Calculated properties

Q: What does DFT-r2SCAN give for the calcium rhodium iridium arsenide Ca₂Rh₃IrAs₄ (P4̄m2)?
A: The permittivity at 633 nm (ε1) is -6.0 and the permittivity at 633 nm (ε2) is 14.

Task: estimate the r²SCAN+rVV10 result for the calcium magnesium selenide Ca₄MgSe₅ (R3̄m).
Answer: electron effective mass 0.45 m_e

Task: estimate the DFT-r2SCAN result for AcHRuSi (P4/nmm).
Answer: electrons per atom (filled shells, Ac 6d) 1.9, band centre from the Fermi level (filled shells, Ac 6d) -3.21 eV, electrons per atom (filled shells, Ac 5f) 0.4, band centre from the Fermi level (filled shells, Ac 5f) -2.85 eV, electrons per atom (filled shells, Ru 4d) 7.5 and band centre from the Fermi level (filled shells, Ru 4d) -2.45 eV

Task: estimate the r²SCAN+rVV10 result for the cesium indium iodide CsInI₄ (P2₁/c).
Answer: elastic constant (C46) 1.4 GPa

Q: What does DFT-r2SCAN give for SrCa4Zn5 (P4/mmm)?
A: The formation energy is -0.21 eV/atom.

Task: estimate the r²SCAN+rVV10 result for the potassium platinum telluride K₂PtTe₂ (Immm).
Answer: electron effective mass 0.39 m_e

Task: estimate the r²SCAN+U+rVV10 result for Br₂ClMn (Pnna).
Answer: formation energy -0.97 eV/atom

Task: estimate the DFT-r2SCAN result for intermetallic Y₂MgAl₂ (P4/mbm).
Answer: volume 24.5 Å³/atom